Crystal, Case, Theory, Remark, "E_bind (>0 if bound) with respect to 2 separate H_i at 4.1 Å inside a-SiO2, E_F at the a-InGaZnO4 conduction-band minimum [eV]"
O vacancy with 2 added H atoms near the amorphous SiO2/amorphous InGaZnO4 interface, "d_int = 0.3 Å (in a-SiO2, from interface #1)", HSE06, one site in one model; a nearby site is lower; a lower state of another sort isn't counted; not checked against measurements, 2.46